Calculated properties

Neodymium replacing calcium in Ca5MgTe6 [#12] (4g (0, 0.33, 0)) was studied in r2SCAN+rVV10 with HSE06 band edges (remark: 4f levels left out), where its charge-state transition level (+1/0) referenced to the VBM equals 2.16 eV and its charge-state transition level (+1/0) under the CBM equals 0.21 eV.
Carbon replacing silicon paired with magnesium replacing silicon in alpha-quartz silicon dioxide was studied in HSE06 (remark: C_Si–Mg_Si can rearrange into a lower defect), where its E_bind for Fermi level in the middle of the gap (isolated defects minus complex) equals 0.89 eV.